{"formula": "Ti(CH3CH(CH3)OH)(CH3CH(CH3)O)N adsorbed on N/Ti-terminated TiN(100)", "xc": "rev-vdW-DF2", "shortest bond from adsorbate Ti to surface N [Å]": 1.95, "shortest bond from adsorbate Ti to surface Ti [Å]": 2.76, "shortest bond from adsorbate O to surface Ti [Å]": 2.17, "shortest bond from adsorbate N to surface Ti [Å]": 1.92, "longest C-C bond length within the adsorbate [Å]": 1.52, "longest Ti-O bond length within the adsorbate [Å]": 2.13}